DFT results

* pristine W(110), reaction Mo(PhEt)2 → C16H19Mo* + H* (by C-H scission; Mo(PhEt)2 = bis(ethylbenzene)molybdenum) at a full inhibitor layer of pyridine (bound by pyridine → C5H4N* + ½ H2; 4.7 per nm²), supercell area of 1.48 nm²: r²SCAN+rVV10 (remark: not checked against measurements; a structure isn't fully relaxed; the inhibitors move aside, over an unknown barrier) saddle-point energy relative to the isolated reactants 1.32 eV, increase in TS energy caused by the inhibitor, relative to the uninhibited surface, each at its best site 5.22 eV, reaction energy from the separated reactants to the adsorbed products 0.61 eV
* pristine Ru(0001), reaction HfCpCl3 → Hf(C5H5)Cl2* + Cl* (HfCpCl3 = trichloro(cyclopentadienyl)hafnium), supercell area of 1.01 nm²: rev-vdW-DF2//r²SCAN+rVV10 (remark: r2SCAN+rVV10 missed its lab check on barriers) saddle-point energy relative to the isolated reactants -2.39 eV